Computed values

We ran rev-vdW-DF2//r²SCAN+rVV10 on the etch step (*O)2SiF2 + ClF3(g) → (*O)SiF3 + *OClF2 (ClF3 breaking the Si-O back bond; once the site has reacted with 1 HF) on OH-terminated amorphous SiO₂ (4.1 OH nm⁻²) (central Si with r(Si–F) = 1.57, 1.58 Å and r(Si–O) = 1.60, 1.61 Å before reaction, scissile bond 1.61 Å, A_cell = 1.45 nm²) (remark: r2SCAN+rVV10 missed its lab check on barriers; a higher saddle may lie on the way; a lower path may exist; one patch of a glass that a learned potential made; one site of one small amorphous model; the surface is metastable, as it has a lower form) and found that its barrier height ΔE‡ above the adsorbed pre-reaction complex is 0.64 eV, its energy of the transition state with respect to the infinitely separated reactants is -0.05 eV, its reverse activation energy is 0.65 eV and its largest energy rise from any state to a later one on the reaction profile (overall barrier) is 0.64 eV.